Simulation summary

the second intermediate in the aqueous cleavage of the Si-C bond of SiF3-CH=CH2 (a cluster model of a low-k film, as made or after a plasma) by OH⁻ (3 further explicit waters, etchant at 1 mol/L, associative path; at this point: adduct) was studied in ωB97M-V/SMD//B3LYP-D4, where its Wiberg bond index of the Si–C bond to the leaving group equals 0.71, its IAO atomic charge at the Si centre equals 1.85 e and its IAO partial charge of the leaving carbon atom equals -0.56 e.